Fe2V3O8 in Cmc2_1, orthorhombic
functional: r2SCAN+U
d ln μ/d ln V of the magnetic moment μ: 0.13
bulk modulus of elasticity: 167 GPa

Ba5Mg in C2/m
functional: r²SCAN
d ln μ/d ln V of the magnetic moment μ: 0.10
bulk modulus of elasticity: 9.3 GPa

Sm-type Dy
functional: r²SCAN
remark: 4f moments left out
d ln μ/d ln V of the magnetic moment μ: 1.04
bulk modulus of elasticity: 41.0 GPa
observed: Dy (P63/mmc): bulk modulus 38.4 GPa (298 K, isothermal)

MnTa4S8 in P6_3/mmc, hexagonal
functional: r²SCAN
d ln μ/d ln V of the magnetic moment μ: 0.56
bulk modulus of elasticity: 63.1 GPa

V14MoIr in P4/mmm, tetragonal
functional: r²SCAN
d ln μ/d ln V of the magnetic moment μ: 15.2
bulk modulus of elasticity: 202 GPa

TiNb2Te6 in C2/m
functional: r2SCAN+rVV10
d ln μ/d ln V of the magnetic moment μ: 9.87
bulk modulus of elasticity: 23.7 GPa

Cr3Ni12Ga in P4/mmm, tetragonal
functional: r²SCAN
d ln μ/d ln V of the magnetic moment μ: 2.12
bulk modulus of elasticity: 196 GPa

ScMnSi in P4/nmm
functional: r²SCAN
d ln μ/d ln V of the magnetic moment μ: 0.95
bulk modulus of elasticity: 93.8 GPa

Y3Zr in P-6m2
functional: r²SCAN
d ln μ/d ln V of the magnetic moment μ: 0.31
bulk modulus of elasticity: 49.8 GPa

Mn7O12 in Im-3, cubic
functional: r2SCAN+U
d ln μ/d ln V of the magnetic moment μ: 0.46
bulk modulus of elasticity: 206 GPa

Ba5In2As in I4/mcm, tetragonal
functional: r²SCAN
d ln μ/d ln V of the magnetic moment μ: 1.35
bulk modulus of elasticity: 21.4 GPa

Ti3Ir2Pt in P4/mmm
functional: r²SCAN
d ln μ/d ln V of the magnetic moment μ: 1.67
bulk modulus of elasticity: 225 GPa

YCu2F8 in I422, tetragonal
functional: r²SCAN
d ln μ/d ln V of the magnetic moment μ: 0.01
bulk modulus of elasticity: 44.5 GPa

ErCo3Ga2 in P6/mmm, hexagonal
functional: r²SCAN
remark: 4f moments left out
d ln μ/d ln V of the magnetic moment μ: 1.48
bulk modulus of elasticity: 136 GPa

Ti2NbMn3 in P4/mmm
functional: r²SCAN
d ln μ/d ln V of the magnetic moment μ: 2.54
bulk modulus of elasticity: 138 GPa

TaV3Mn4 in Pmmm
functional: r²SCAN
d ln μ/d ln V of the magnetic moment μ: 2.67
bulk modulus of elasticity: 89.4 GPa

Ti5FeCo6 in Immm, orthorhombic
functional: r²SCAN
d ln μ/d ln V of the magnetic moment μ: 1.27
bulk modulus of elasticity: 167 GPa

Y2CoIr3 in R-3m
functional: r²SCAN
d ln μ/d ln V of the magnetic moment μ: 1.18
bulk modulus of elasticity: 182 GPa

MgV2Ga4 in I4/mmm
functional: r²SCAN
d ln μ/d ln V of the magnetic moment μ: 1.40
bulk modulus of elasticity: 99.2 GPa

V4WMn5 in P4/mmm, tetragonal
functional: r²SCAN
d ln μ/d ln V of the magnetic moment μ: 2.29
bulk modulus of elasticity: 103 GPa

Hf4AlBi2 in I4/mcm, tetragonal
functional: r²SCAN
d ln μ/d ln V of the magnetic moment μ: 1.43
bulk modulus of elasticity: 87.8 GPa

Mn7Co in Im-3m
functional: r²SCAN
d ln μ/d ln V of the magnetic moment μ: 0.66
bulk modulus of elasticity: 89.4 GPa

FePt4 in C2, monoclinic
functional: r²SCAN
d ln μ/d ln V of the magnetic moment μ: 0.27
bulk modulus of elasticity: 244 GPa

Ba8P5 in C2/m, monoclinic
functional: r2SCAN+rVV10
d ln μ/d ln V of the magnetic moment μ: -0.41
bulk modulus of elasticity: 16.5 GPa